Simulation summary

Q: What does r²SCAN shifted to the HSE06 gap give for Cs2Ru(NO)Cl5·2H2O [P2_1/c]?
A: The RI (long-wavelength limit) is 1.77, the optical permittivity ε_opt is 3.13, the real refractive index (589 nm) is 1.81, the zero-frequency electronic birefringence Δn(0) is 0.084, the birefringence value (Δn) at λ = 589 nm is 0.102 and the constringence is 22.

Q: What does r²SCAN+U+rVV10 shifted to the HSE06 gap give for Cs2CaCrI6 [C2/m]?
A: The RI (long-wavelength limit) is 1.89, the optical permittivity ε_opt is 3.59, the real refractive index (589 nm) is 1.97, the zero-frequency electronic birefringence Δn(0) is 0.044, the birefringence value (Δn) at λ = 589 nm is 0.081 and the direct-transition absorption onset at α = 1 × 10⁴ cm⁻¹ is 2.45 eV.

Q: What does r²SCAN+rVV10 shifted to the HSE06 gap give for Pu2ScCs3Se6 [C2/m]?
A: The RI (long-wavelength limit) is 2.23, the optical permittivity ε_opt is 4.99, the real refractive index (589 nm) is 2.36, the zero-frequency electronic birefringence Δn(0) is 0.157, the birefringence value (Δn) at λ = 589 nm is 0.231 and the direct-transition absorption onset at α = 1 × 10⁴ cm⁻¹ is 2.74 eV.

Task: estimate the r²SCAN+rVV10 shifted to the HSE06 gap result for UAuTlS3 [Cmcm].
Answer: RI (long-wavelength limit) 2.86, optical permittivity ε_opt 8.15, real refractive index (589 nm) 3.13, zero-frequency electronic birefringence Δn(0) 0.135, birefringence value (Δn) at λ = 589 nm 0.262 and direct-transition absorption onset at α = 1 × 10⁴ cm⁻¹ 1.71 eV

Q: What does r²SCAN shifted to the HSE06 gap give for tetragonal NbGdO4?
A: The RI (long-wavelength limit) is 2.11, the optical permittivity ε_opt is 4.43, the real refractive index (589 nm) is 2.15, the zero-frequency electronic birefringence Δn(0) is 0.076, the birefringence value (Δn) at λ = 589 nm is 0.083 and the constringence is 37.

Task: estimate the r²SCAN shifted to the HSE06 gap result for SnIn3Na3O8 [R-3m].
Answer: RI (long-wavelength limit) 1.82, optical permittivity ε_opt 3.32, real refractive index (589 nm) 1.86, zero-frequency electronic birefringence Δn(0) 0.091, birefringence value (Δn) at λ = 589 nm 0.098 and constringence 31

Task: estimate the r²SCAN+rVV10 shifted to the HSE06 gap result for Rb2K2HgAs2 [R-3m].
Answer: RI (long-wavelength limit) 2.35, optical permittivity ε_opt 5.52, real refractive index (589 nm) 2.96, zero-frequency electronic birefringence Δn(0) 0.686, birefringence value (Δn) at λ = 589 nm 1.196 and direct-transition absorption onset at α = 1 × 10⁴ cm⁻¹ 2.10 eV

Task: estimate the r²SCAN+rVV10 shifted to the HSE06 gap result for Na2PbTeSe [Cmcm].
Answer: RI (long-wavelength limit) 2.78, optical permittivity ε_opt 7.74, real refractive index (589 nm) 3.59, zero-frequency electronic birefringence Δn(0) 0.544, birefringence value (Δn) at λ = 589 nm 1.308 and direct-transition absorption onset at α = 1 × 10⁴ cm⁻¹ 1.52 eV